compound; space group; theory; B_0 [GPa]
CsZn2BO3Cl2; R32, #155; SevenNet-l3i5 (machine-learned potential); 23